Computed values

Cu2(PO4)F (space group C2/c), neutral Cu vacancy, Wyckoff position 8f (0.06, 0.24, 0.0), in the Cu-rich limit by DFT-r2SCAN -> unrelaxed formation energy 4.81 eV, change of net moment 1 μB
Rh2MoO6 (space group P42/mnm), (100) facet, terminated by 3 O over Rh2Mo by DFT-r2SCAN -> outer atoms move out from slab middle (O) 0.06 Å